Calculated properties

According to GGA-PBEsol, the Mn atom occupying one Al site at a Σ11 (113)/[11̄0] symmetric tilt grain boundary in Cu3Au-type Al₃Sc (one solute atom per 1.11 nm²) (remark: not checked against measurements) has a min E_seg vs. substitutional solute in bulk Al₃Sc (E_seg < 0: segregation favored) of 0.06 eV.
At the rev-vdW-DF2 level, the band of the antisymmetric deformation of BH3 bonded to Si (the higher in wavenumber of 2 such; one mode per cell) at the reacting site after the step B2H6(g) → BH3* + BH3(g) (at two neighbouring top atoms (bare Si and bare Si)) on otherwise hydrogen-covered silicon (111) face (1.2 nm² cell) (remark: not checked against measurements; the product may have lower forms) shows an integrated IR absorption intensity per cell, polarised along the surface normal of 0.1 km/mol.
At the transition-state theory on HSE06-D3(BJ)//r2SCAN+rVV10 with a ωB97M-V cluster correction level, the reaction O-H* + LaCp3 → O-La(C5H5)2* + CpH (first ligand exchange) on α-cristobalite SiO₂(101) with a single-silanol density of 4.9 nm⁻² (1.63 nm² cell) (remark: r2SCAN+rVV10 missed its lab check on barriers; the products lie above the transition state) shows a log10 of the rate constant (s⁻¹) for reaction from the adsorbed state at 100 °C of 1.7, a log10 of the rate constant (s⁻¹) for reaction from the adsorbed state at 200 °C of 3.9, a log10 of the rate constant (s⁻¹) for reaction from the adsorbed state at 300 °C of 5.4 and a log10 of the rate constant (s⁻¹) for reaction from the adsorbed state at 400 °C of 6.5.
According to r²SCAN, interstitial H in zinc-blende GaP (F-43m) (net spin 1 μB at charge 0 and 0 μB at charge -1, in a metastable form at charge 0) (remark: one charge is never the lowest (negative U); this method missed its lab check) has a (0/-1) thermodynamic transition level above the valence band edge of 0.48 eV and a (0/-1) thermodynamic transition level below the conduction band edge of 1.37 eV.
At the r2SCAN+rVV10 level, a rearranged form of bare C54-TiSi2(001), after adsorbing 3.8 N per nm² (1.57 nm² cell) (remark: a rebuilt layer, which a real surface needn't reach; from a provisional projection) shows a mean ICOHP of the intact back bonds to Si, Ti before the modification (surface Si bonded to 1 N of the added atoms) of -2.76 eV and a mean ICOHP of the intact back bonds to Si, Ti after the modification (surface Si bonded to 1 N of the added atoms) of -2.46 eV.
According to RPBE on rescaled rev-vdW-DF2 geometries, inward diffusion of F at the W(110) surface (1.8 F atoms/nm², from its most stable site up to 2.15 Å deep to that 2.15 to 4.3 Å deep) (remark: not checked against measurements; not the effective barrier, as the route passes a lower minimum that would trap the atom) has an energy of the saddle point relative to the starting site, without zero-point energy of 1.47 eV.
According to RPBE on r2SCAN+rVV10 geometries, a wurtzite AlN(0001) thin-film capacitor with its top and bottom Pt(111) electrodes shorted together (8 cation planes thick, fcc Pt strained to fit the film, abrupt single-domain model, with 1 N added for each outermost cation at its top interface, at the top electrode) (remark: the same calculation in r2SCAN+rVV10 missed its lab check; an electrode reconstructed; includes any change in the interface's bonding) has a change in electron barrier height on polarisation reversal (pointing away from the electrode minus towards it) of 1.68 eV.
At the PBEsol ΔSCF on r2SCAN+rVV10 geometries level, a Sn atom (in C6H18N3Sn; bonded to 3 N, and to 2 O of the surface) of the adsorbed product of the step Sn(NMe2)4 → Sn(NMe2)3* + NMe2* on clean wurtzite ZnO(101̄0) (coverage 0.75 per nm²) (remark: its lab check passed, but had no case like this; its calibration, in a metal, may not carry over; the product may have lower forms) shows a Sn 3d5/2 binding energy (referenced to the vacuum level of the adsorbate-free surface, calibrated to one measured line) of 491.84 eV.
According to RPBE at r2SCAN's lattice, a B_{C}-B_{Si} pair in 3C-SiC (3C polytype, charge 0, C3v symmetry, local vibrational mode: the only one, mostly of atoms other than the defect's B and B, 2-fold degenerate, in a phonon gap) (remark: its lab check passed, but had no case like this) has an ω_harm of 667 cm⁻¹.
At the RPBE level, a single Mn adatom on bare TaC(100) (remark: the same calculation in r2SCAN+rVV10 missed its lab check on barriers) shows an adatom migration barrier for hopping in the most favourable direction of 0.175 eV.
At the LAK on r2SCAN geometries level, the O atom (of those within 4 Å) whose 1s level changes most at an O vacancy holding two H (charge 0) in a-In-Ga-O (cation ratio In:Ga = 2:1) (remark: such values missed their lab check; a learned potential made the glass; some sites aren't minima in HSE06; some sites include a lasting rearrangement of the glass) shows a mean absolute nuclear quadrupole coupling constant C_Q of oxygen-17 across 8 sites of 3.33 MHz, a 8-site minimum of the magnitude of C_Q = eQV_zz/h for O-17 of 1.58 MHz, a highest absolute value of C_Q(¹⁷O) across 8 sites of 5.25 MHz and a 1σ variation over 8 sites in the unsigned ¹⁷O NMR quadrupolar coupling C_Q of 1.34 MHz.
At the HSE06 ΔSCF on r2SCAN+rVV10 geometries level, a Cl atom (bonded to Si; one of 5 alike) of intact adsorbed Si2Cl6 on clean anatase TiO₂(101) surface (coverage 0.86 per nm²) (remark: its lab check passed, but had no case like this; at best metastable, as a reacted form is lower) shows a Cl 2p3/2 binding energy (referenced to the vacuum level of the adsorbate-free surface, calibrated to one measured line) of 205.90 eV.
At the r2SCAN+rVV10 level, a cluster of 4 indium atoms on hydroxylated monoclinic HfO₂(1̄11) with terminal and bridging OH densities of 2.3 and 2.3 per nm² (lowest heaped or upright form) shows a shortest In-In distance in the cluster of 2.78 Å, a d_min(O_surf) of 2.29 Å, a Bader charge transfer from the cluster to the support (positive when the cluster loses electrons) of 0.54 e, a sum of the Hirshfeld spin moments of the cluster atoms of 0.0 μ_B and an E_adh, frozen free-cluster reference (positive = bound) of 2.77 eV.
According to r²SCAN, a Hf_{La}-Sr_{La} pair in A-type La₂O₃ (charge -2, on the O site with 4 La at 2.37 to 2.45 Å, atom: Hf with 6 O at 2.08 to 2.18 Å, part of the defect) has a Hf Bader charge q (ground state) of 2.58 e.
At the RPBE level, RhAl(110)/SiO₂(0001) coincidence interface (α-quartz, O-terminated), Cu on Rh site (one solute atom per 1.25 nm², matched at 10:6 surface cells, rotated by 0°, SiO2 strained by 0.9% and -1.1%) (remark: the same calculation in r2SCAN missed its lab check; an idealized interface, with no sites tried inside the SiO2; the partner has distorted; the conductor would break within itself first; the fracture surfaces are metastable; the bare oxygen-rich face may have a lower form) shows a change in Griffith work of interfacial separation per solute atom (Rice-Wang, negative if embrittling), solute on the RhAl fracture surface of 0.42 eV.
At the HSE level, an O vacancy near the interface of SiO2 on Si(111) (2.4 Å into the amorphous SiO2 from interface 1, at a site bonded to 2 Si) (remark: one site in one model) shows a total spin magnetisation in charge state 0 of 0.00 μ_B and a shortest Si-Si distance across the vacancy in charge state 0 of 2.42 Å.
At the PBEsol on r2SCAN geometries level, the Sc_{Nb} defect in NbN (#187) (rich limits set by the pure elements or spontaneous vacancies, ignoring other compounds) (remark: not checked against measurements) shows a Sc impurity formation energy in the Nb-rich limit, referenced to bulk Sc of -0.19 eV and a Sc impurity formation energy in the N-rich limit, referenced to bulk Sc of -2.85 eV.
At the PBEsol on r2SCAN geometries level, W substituting for Ru in amorphous Ru₅₀Ta₅₀ (mean over sites) (remark: the same calculation in r2SCAN missed its lab check; a learned potential made the glass; only 1 site gave a value; sites were chosen for an easy hop of the host's atom) shows an activation energy of the vacancy hop relative to that of Ru itself (difference in barriers minus vacancy binding) of -0.07 eV.
At the optB88-vdW//rev-vdW-DF2 level, the reaction Rh(Cp)* → Rh(cyclo[CCHCHCHCH])* + H* on Al/Rh-terminated RhAl(110) precovered with 3.0 Cl per nm² (1.01 nm² cell) (remark: the same calculation in rev-vdW-DF2 missed its lab check on clean surfaces' barriers) shows an ETS − EIS, with the adsorbed reactant as initial state of 1.53 eV and a transition-state energy relative to the separately adsorbed products of 1.03 eV.
At the r²SCAN level, an O atom (bonded to 2 In and 3 Zn; to 2 In and 2 Zn without the defect; 2.76 Å from the defect) at an O vacancy holding one H (charge -1; as H on metal; the missing O was bonded to 1 In and 3 Zn; nearest metals Zn at 1.3 Å, In at 2.0 Å, Zn at 2.1 Å, Zn at 2.3 Å and Zn at 3.1 Å) in a-In-Zn-O (cation ratio In:Zn = 1:3) (remark: such values missed their lab check; a learned potential made the glass; it may ionize in a larger cell; metals trap two of the electrons, and in HSE06 such forms are almost never as stable as charge +1) shows a C_Q (e²qQ/h) of ¹⁷O of -2.08 MHz and a quadrupole asymmetry parameter η of 0.56.
At the r2SCAN+rVV10 level, the band of the bend of CH bonded to two C and Ru (mixed with the C-C stretch of CH bonded to two C and Ru; the highest in wavenumber of 6 such; 2 modes per cell) at the reacting site after the step RuCp2 → Ru(C5H5)* + C5H5* on bare Mo(110) (1.1 nm² cell) (remark: the product may have lower forms) shows a contrib. of named motion to band of 59 %.
According to r2SCAN on HSE06 geometries, an Al_{Zr}-Ta_{Hf} pair in ordered Hf₀.₅Zr₀.₅O₂ (#7) (polar orthorhombic phase, Hf and Zr in alternate (001) planes, charge +1, spin 1/2, about C1 symmetry, nucleus: O with 1 Al at 1.96 Å, 1 Hf at 2.32 Å and 1 Zr at 2.48 Å, with the most spin) (remark: a lower, rearranged state exists) has a CQ(¹⁷O) of -11.8 MHz and an integrated spin magnetization in the atom's Voronoi volume of 0.745 electrons.
According to HSE, an O vacancy near the interface of amorphous ZrO2 on amorphous Al2O3 (5.2 Å into the amorphous Al2O3 from interface 1, at a site bonded to 3 Al) (remark: one site in one model; a nearby site is lower; a lower state of another sort isn't counted; a lower structure may be missing; this method missed its lab check; includes rebonding) has a configuration coordinate displacement ΔQ for the +2/0 transition of 13.8 amu^½ Å.
According to r2SCAN+rVV10 with HSE06 band edges, the Cl_{Te} defect in BiSbTe₃ (#10) (an ordered alloy, on the 1e site with 2 Sb + 4 Bi neighbours at a mean 3.23 Å) (remark: a further charge may be stable; this method missed its lab check) has a highest stable charge state of 1 e and a lowest charge state that is stable of 0.00 e.
According to HSE, interstitial Si near the interface of Si4O5N2 on Si(001) (1.6 Å into the Si from interface 1, bonded to 1 N + 1 O + 1 Si at charge +2, bonded to 2 Si at charge -1) (remark: one site in one model; a metastable level; the defect moves or rebonds away from this site; its depth differs with its charge; this method missed its lab check; includes rebonding) has an optical (vertical) transition level ε_opt(+2→+1) above the valence band edge of Si of 0.81 eV, a Franck-Condon relaxation energy in charge state +1 after the vertical transition from +2 of 0.23 eV and a configuration coordinate displacement ΔQ for the +2/+1 transition of 15.3 amu^½ Å.
At the r2SCAN+rVV10 level, the band of the rock of CH3 bonded to Si (mixed with the antisymmetric Si-C stretch of CH3 bonded to Si; the 2nd highest in wavenumber of 3 such; 2 modes per cell) at the reacting site after the step O-H* + SiMe3(NMe2) → O-SiMe3* + HNMe2 on GaAs(110), with one OH on each top Ga and one H on each top As (1.4 nm² cell) (remark: the product may have lower forms) shows a lowest harmonic frequency in the band of 746 cm⁻¹ and a harmonic wave number of the uppermost mode in the band of 757 cm⁻¹.
At the DD-RSH-CAM level, the La_{Ga} defect in GaInZnO₄ (#160) (remark: less sure for a partly filled d or f shell; the carriers may be the host's own; a charge may not be stable; the host's gap may be too wide) shows a (+2/+1) thermodynamic transition level above the valence band edge of 0.99 eV and a (+2/+1) thermodynamic transition level below the conduction band edge of 3.50 eV.
At the PBEsol (partly with r2SCAN force constants) + T-matrix and Boltzmann transport level, the Ru_{Al} defect in wurtzite AlN (#186) (charge -2, 3 unpaired electrons, no free-carrier scattering, 1e20 defects/cm³, averaged over directions) (remark: the same calculation in r2SCAN missed its lab check on dopants that give free carriers; leaves out scattering by the defect's spin or reorientation) shows a phonon thermal conductivity at 300 K with the defect's mass mismatch but unchanged force constants of 140 W/m-K.
At the r²SCAN level, a Zn atom (bonded to 5 O; 3.54 Å from the defect) at interstitial H (charge -1; as a hydroxyl; nearest metals Zn at 2.3 Å, Zn at 2.5 Å, Zn at 2.5 Å, Zn at 2.5 Å and In at 2.8 Å) in a-In-Zn-O (cation ratio In:Zn = 1:5) (remark: not checked against measurements; a learned potential made the glass; it may ionize in a larger cell; metals trap two of the electrons, and in HSE06 such forms are almost never as stable as charge +1; includes a lasting rearrangement of the glass; without the cell's charged background, about 0.2 eV higher per unit of positive charge; with the core hole its sign may differ) shows a Zn 1s binding energy shift in the initial-state approximation, relative to the Zn mean in the pristine film of -0.37 eV and an initial-state contribution to the Zn 1s binding energy shift, referenced to the same atom with no defect present of -0.30 eV.
According to optB86b-vdW on r2SCAN geometries, dissolved Ag in ZrC (Fm-3m) (rich limits set by the pure elements or spontaneous vacancies, ignoring other compounds) (remark: the same calculation in r2SCAN missed its lab check; this route is in doubt) has an equilibrium activation energy for diffusion by the Zr vacancy mechanism, relative to its most stable site (Zr-rich limit) of 12.04 eV and a Q (V_Zr mechanism, equilibrium, C-rich, from the most stable site) of 8.48 eV.
According to DD-RSH-CAM, the Ir_{Mg} defect in ordered Mg₀.₁₂₅Zn₀.₈₇₅Se (#216) (an ordered alloy) has a luminescence band width at 300 K for capture of an electron by the defect with charge +1 of 0.35 eV.
According to r2SCAN+rVV10, one Br atom on free-standing monolayer 1H-WSe2 with two Se vacancies, one in each face and as close as they can be (remark: barely checked against measurements) has an Eb (most stable site, vs. free atom, positive when bound) of 2.63 eV, an adsorption energy vs ½ Br₂ at the lowest-energy site of -1.48 eV and a deepest-site energy with respect to the adsorbed atom on the undefected layer of -1.81 eV.